- PtPd2Ni5 [Pmm2, no. 25], Pd_Ni^{0} (site 5 of 5), 32-atom host supercell: GGA-PBEsol mean density of states in a window of roughly ±0.4 eV centred on E_F 1.477 states/eV per atom, spin polarisation near the Fermi level -51.57 %, total spin magnetic moment of the cell 17.54 Bohr magnetons, largest single-site spin moment (m_max) 0.771 Bohr magnetons
- CdS [P42/mnm], (101) surface, 10.7 Å film: HSE06 hybrid DFT computed direct gap E_g,dir 2.603 eV [experimental value: bulk CdS (P63mc): band gap = 2.5 eV (298 K)]
- Cs2NaUCl6 [Fm-3m, no. 225], Br_Cl, site fraction 1/18: HSE06 hybrid DFT computed maximum gap around the Fermi energy 2.935 eV, total spin magnetic moment of the cell 9 Bohr magnetons, largest single-site spin moment (m_max) 2.703 Bohr magnetons
- CoPd3Si4 [Pm, no. 6], Au_Co, site fraction 1/4: WC mean density of states in a window of roughly ±0.4 eV centred on E_F 0.285 states/eV per atom